Simulation summary

r²SCAN+rVV10 run on In₃S (#166), (101̄1) face finished: surface energy σ = 0.47 J/m2
r²SCAN run on Cs₂Na₂IrO₄ (#12), (113̄) face finished: surface energy σ = 0.43 J/m2